We ran r2SCAN-D4//ωB97X-D3(BJ) on the gas-phase dissociative ionization e⁻ + TaCl5(NCMe) → TaCl5 + MeCN⁺ + 2 e⁻ (NCMe: acetonitrile) (remark: not checked against measurements) and found that its thermochemical threshold energy at 0 K is 12.53 eV.